Calculated properties

Cd5Be2STe6 (Cm) was studied in PET-OMat-S+D3(BJ) (machine-learned potential), where its bulk modulus K equals 47 GPa.